When tetragonal Mn₂SnO₆ [P4₂/mnm] is calculated with r2SCAN+U, the largest site-resolved magnetic moment is 2.58 Bohr magnetons, the net magnetization is 0.00 T and the ferromagnetic stabilization energy relative to the lowest competing magnetic order is -22 meV per magnetic atom.